## TiSn2SiO8 (P-1)
MACE-MPA-0 (machine-learned potential) results
frequency of the lowest Γ-point optical mode (negative values denote imaginary frequencies): 66.55 cm-1

## Sr2TiNbO6 (P4/mmm, no. 123), (001) plane strained biaxially by -1.5%
DFT-PBE results
ε_⊥ (normal to the (001) plane): 0.898 %

## B4N3P (Amm2, no. 38)
GFN1-xTB (tight binding) results
incompressibility: 287 GPa

## CrOCl, 2D sheet, +2.4% in-plane biaxial strain
DFT-PBEsol results
electron affinity (EA): 5.14 eV

## CsK3 (Fm-3m)
DFT-PBE results
frequency of the lowest Γ-point optical mode (negative values denote imaginary frequencies): 46.53 cm-1

## MoSi2-type Au2Al (I4/mmm)
MACE-MPA-0 (machine-learned potential) results
cell volume per atom: 16.9 Å3/atom

## In2Ga2SSe3 (P3m1, no. 156)
PBE0@PBE results
theoretical minimum direct band gap: 1.702 eV

## NaCl-type YbSe, (001) plane strained biaxially by +2%
DFT-PBEsol results
ε(0): 12.8

## FeCoNi2 (Pmm2)
DFT-PBEsol results
maximum distance from Co to its first-shell neighbors: 2.471 angstrom

## In5GaAs2P4 (P1, no. 1), uniaxial strain ε = -3% along [010]
DFT-PBEsol results
maximum distance from P to its first-shell neighbors: 2.561 angstrom
avg. transverse strain ε_T: 0.837 %

## ordered MoSe1.5Te0.5 (P3m1, no. 156), (0001) plane strained biaxially by -0.5%
PBE+D3(BJ) results
remark: doubtful
mean electronic dielectric constant ε_∞: 15.65
zero-frequency electronic refractive index (directional average): 3.956

## Al4Te2SeS (P3m1), +1.6% biaxial strain in the (0001) plane, other dimensions held
PET-OMat-S+D3(BJ) (machine-learned potential) results
E_strained − E_unstrained: 4.297 meV atom⁻¹
mean in-plane stress σ_∥ (positive = tensile): 1.580 GPa